| Formula | Space group | Functional | Remark | ΔH<sub>mix</sub> relative to NaBa<sub>4</sub>Ta<sub>3</sub>O<sub>12</sub> (Im-3m) and NaSr<sub>4</sub>Ta<sub>3</sub>O<sub>12</sub> (Im-3m) [meV atom⁻¹] |
|---|---|---|---|---|
| NaBa2Sr2Ta3O12 | Fmmm | B3PW91 | doubtful: it includes the strain energy of another functional's geometry | 1.950 |